First-principles data

HSE06 gives a neutral Cd-on-Zn antisite defect (next to 1 Se and 3 Te) in Cd2Zn2SeTe3 (Pm) (calculated in a cell of 32 atoms) a theoretical maximum bandgap in the neighbourhood of the Fermi energy of 1.663 eV and a theoretical energy gap between occupied and unoccupied states of 1.663 eV.

r2SCAN gives neutral interstitial F in PdTl2F5 (P4/mmm) (32-atom supercell, elemental reference states) (remark: doubtful) a ΔE_f of -1.99 eV.